DFT results

DD-PBE0 on HSE06 geometries run on diamond cubic Si [Fd3̄m], Sn_Si–Cᵢ pair, charge +1, spin 1/2, about Cs symmetry, nucleus: Si with 4 Si at 2.33 to 2.36 Å, 3.39 Å from the atom with the most spin, mean of 2 alike (remark: sensitive to the k-mesh; the isotropic part lacks core polarization) finished: isotropic ²⁹Si hyperfine coupling a = -20.1 MHz, axial ²⁹Si hyperfine coupling b (A∥ = a + 2b) = -5.38 MHz
HSE06 run on 4H-SiC, Al_Si–Oᵢ pair, 4H polytype, charge 0, spin 1/2, on the quasi-cubic site of Si, about Cs symmetry, nucleus: Si with 4 C at 1.82 to 1.88 Å, 1.82 Å from the atom with the most spin, mean of 2 alike (remark: the isotropic part lacks core polarization) finished: isotropic ²⁹Si hyperfine coupling a = 31.6 MHz, axial ²⁹Si hyperfine coupling b (A∥ = a + 2b) = 0.89 MHz